First-principles data

- Ga$_{5}$AlN$_{6}$ (space group P31m, No. 157), (0001) in-plane biaxial strain of +4.5%: DFT (LDA) strain energy 58.67 meV per atom, mean in-plane stress σ$_{∥}$ (positive = tensile) 17.35 GPa